First-principles data

Compound, Symmetry, Case, lab value, Theory, Result
hexagonal TaVGe, "P-62m, no. 189", -, -, DFT (r2SCAN), unit-cell edge length a 6.790 Å; unit cell dimension c 3.462 Å
trigonal InGa5P3As3, "P3m1, no. 156", -, -, DFT (r2SCAN), unit-cell edge length a 3.964 Å; unit cell dimension c 19.72 Å
rhombohedral Cd4HgZnTe6, "R3, no. 146", "bismuth replacing tellurium (next to 4 Cd), 1 out of 12", -, DFT (r2SCAN), unit-cell edge length a 7.905 Å; unit cell dimension c 22.78 Å; average of the 4 shortest interatomic distances from the doping site 2.845 Å; relative change in mean atomic volume 0.436 %
triclinic Ag2SbAlS4, "P1, no. 1", -, -, DFT (PBEsol), unit-cell edge length a 5.426 Å; unit-cell parameter b 5.734 Å; unit cell dimension c 6.500 Å
trigonal WMo2VSe8, "P3m1, no. 156", -, -, r2SCAN+rVV10, unit-cell edge length a 3.310 Å; unit cell dimension c 26.09 Å
cubic Mg3N2 (magnesium nitride), "Ia-3, no. 206", -, a = 9.93 Å (body-centred cubic), hybrid DFT (HSE06), unit-cell edge length a 9.919 Å
rhombohedral SrNiCuSi, "R3m, no. 160", -, -, DFT (r2SCAN), unit-cell edge length a 4.056 Å; unit cell dimension c 15.91 Å; theoretical density 5.228 g/cm³; mean NN distance 2.523 Å; smallest interatomic separation 2.350 Å
L12 MnPt3, "Pm-3m, no. 221", "nickel replacing manganese, 1 out of 8", -, DFT (PBEsol), unit-cell edge length a 3.866 Å; average of the 12 shortest interatomic distances from the doping site 2.723 Å; relative change in mean atomic volume -0.448 %